First-principles data

[Ni(CH4N2S)(H2O)5]2+ in water, octahedral, triplet, ligand bound by 1 S; ligand, in any protonation state: thiourea by ωB97M-V/SMD//B3LYP-D4 with no outer waters -> Ni partial atomic charge (IAO) 1.34 e, intrinsic atomic orbital charge on the thiourea ligand 0.16 e, IAO group charge averaged over the water ligands 0.10 e, intrinsic atomic orbital (IAO) charge of the most positive hydrogen 0.439 e, Ni atomic spin density 1.75
AlSb [F-43m, no. 216], full screw dislocation, Burgers vector 1/2⟨110⟩, line along ⟨110⟩, core structure: glide set, reconstructed with a double period, dipole array with cores 21 Å apart by DFT (r2SCAN) (remark: this method missed its lab check; the lowest core is split in two, so its energy depends on the cell) -> dislocation core energy difference from the r2SCAN lowest-energy core reconstruction 0.039 eV/Å
GaN, interstitial H atom, charge -1, C3v symmetry, local vibrational mode: the highest of 2, 2-fold degenerate by DFT (r2SCAN) -> mode kinetic energy fraction on the defect H 0.96
gaseous MgClBr, name: bromochloromagnesium by PBE0-D3(BJ)//ωB97X-D3(BJ) -> vertical ionization potential 10.61 eV
SiCl2I2(a) → SiCl2I(a) + I(a) on the Si-terminated (10-12) face of TaSi2 by harmonic transition-state theory on RPBE//rev-vdW-DF2 (remark: the surface itself rearranges) -> log₁₀(k_−1/s⁻¹), reverse step, per site with θ = 1 for each reacting adsorbate, T = 300 °C 0.9
SiI* dissociation to I* and Si* on the Mo(110) surface by harmonic transition-state theory on RPBE//rev-vdW-DF2 (remark: the saddle is mainly another motion than the bond's breaking) -> log10 of the forward rate coefficient in s⁻¹ at 200 °C 9.7, log10 of the forward rate coefficient in s⁻¹ at 300 °C 10.1, log10 of the forward rate coefficient in s⁻¹ at 400 °C 10.4, log₁₀(k_−1/s⁻¹), reverse step, per site with θ = 1 for each reacting adsorbate, T = 300 °C 2.2
polar orthorhombic (Pca21) HfO2 with Gd on 12.5% of the cation sites, Ti on 6.25% of the cation sites and compensating vacancies on 3.12% of the O sites, stress-free, one quasi-random Hf26Gd4Ti2O62 cell, single domain, axis 1 the long one and 3 along the polarization as counted from fluorite by hybrid DFT (HSE06) (remark: not checked against measurements; the polar phase is strongly distorted) -> piezoelectric coefficient d33 -1.0 pm/V, piezoelectric coefficient d31 -2.0 pm/V, piezoelectric coefficient d32 -0.5 pm/V, piezoelectric coefficient d15 0.1 pm/V, piezoelectric coefficient d24 7.4 pm/V, d33,f (clamped film, along c) -1.63 pm/V
amorphous GaZnO_x (Ga/Zn = 2/1), Zn atom (neighbours O at 1.93, 1.94, 1.98 and 2.06 Å; nearest metal Ga at 3.06 Å; 2.32 Å from the defect) at interstitial H (charge +1; as a hydroxyl; nearest metals Zn at 2.3 Å, Ga at 2.4 Å, Zn at 2.6 Å, Zn at 2.8 Å and Ga at 3.1 Å) by DFT (r2SCAN) (remark: such values missed their lab check; a learned potential made the glass) -> QCC C_Q for Zn-67 -21.3 MHz, EFG tensor asymmetry 0.86
w-Zn0.67Mg0.33O:Ca with Ca at 4.17% of cation sites, fully relaxed, single Zn30Mg16Ca2O48 SQS, single domain by DFT (PBEsol) (remark: the same calculation in r2SCAN+rVV10 missed its lab check) -> piezoelectric coefficient d33 18.0 pm/V, piezoelectric coefficient d31 -8.1 pm/V, piezoelectric coefficient d15 -11.4 pm/V, d33,f (clamped film, along c) 8.52 pm/V
Sr2TiO4 in the Ruddlesden-Popper structure, (001) film, 0% epitaxial strain, I4/mmm phase, ideal RP cell axes, a ≤ b by r²SCAN+rVV10 (remark: not checked against measurements) -> unit cell parameter a 3.876 Å, lattice parameter b 3.876 Å, c-axis length 12.556 Å, cell volume divided by the number of formula units 94.31 Å3, mean angle subtended at a shared anion by adjacent octahedral cations 180.0 degrees
wurtzite BeO [P6_3mc, no. 186], Si replacing Be, defects of charge +2, no scattering by free electrons or holes, mean over crystal directions by r²SCAN + T-matrix and Boltzmann transport (remark: this method missed its lab check on dopants that give free carriers; the defect's scattering is probably a little low) -> phonon thermal conductivity at 300 K and a defect density of 1 × 10¹⁷ cm⁻³ 353 W/(m·K), phonon thermal conductivity at 300 K and a defect density of 1 × 10¹⁸ cm⁻³ 349 W/(m·K), lattice thermal conductivity at 300 K for a defect concentration of 1 × 10¹⁹ cm⁻³ 316 W/(m·K), 300 K lattice thermal conductivity at a defect density of 1E20 cm-3 191 W/(m·K), lattice thermal conductivity (LTC) with 1 × 10^21 defects/cm^3 at T = 300 K 78.1 W/(m·K)
CH3 adsorbed on Ni-terminated δ-Ni2Si(100) (axes b < a < c) by r²SCAN+rVV10//rev-vdW-DF2 (remark: the same calculation in rev-vdW-DF2 missed its lab check on binding energies) -> harmonic free energy of adsorption at 10 Pa and 200 °C -0.88 eV, harmonic free energy of adsorption at 10 Pa and 300 °C -0.64 eV, harmonic free energy of adsorption at 10 Pa and 400 °C -0.39 eV
an isolated pair of neutral Kr and Au atoms, lowest electronic state found, head-on collision, by centre-of-mass energy by scalar-relativistic CCSD(T) (remark: not checked against measurements) -> distance of closest approach at 1000 eV 0.707 Å, distance of closest approach at 3000 eV 0.517 Å
β-Si3N4, P–Ti complex (P_Si–Ti_Si), C1 geometry, q = +1 by DFT (r2SCAN) -> average distance between the defect P atom and 4 neighboring N atoms 1.648 Å, total spin magnetic moment 0 Bohr magnetons
bare (110) face of tungsten, Mo(CO)6 adsorbed on a full inhibitor layer of iodoethane (bound by EtI → C2H4* + I* + ½ H2; 2.7 per nm²), less one molecule per cell,, slab cell with a surface area of 1.48 nm² by transition-state theory on r²SCAN+rVV10 (remark: not checked against measurements; the reference layer relaxed to a lower form; with estimated vibrations) -> log10 of the rate coefficient for molecular desorption in s⁻¹ at 150 °C 11.5
a-SiO2 slab with 4.1 surface OH per nm², reaction C4H12NSi* + NH3 → C4H14N2Si + H* at a full inhibitor layer of bis(dimethylamino)dimethylsilane (bound by SiMe2(NMe2)2 + H* → SiC4H12N* + C2H7N; 2.1 per nm²), slab cell with a surface area of 1.45 nm² by r²SCAN+rVV10 (remark: this method missed its lab check on layers' densities and losses; one patch of a glass that a learned potential made; the slab has a lower form) -> activation barrier from the adsorbed state 1.15 eV, transition-state energy relative to the separated reactants 0.76 eV, final-state energy with products adsorbed, relative to reactants at infinite separation 0.16 eV, ΔE, separated reactants → separated products 1.21 eV, ΔE_des (gaseous product) 1.05 eV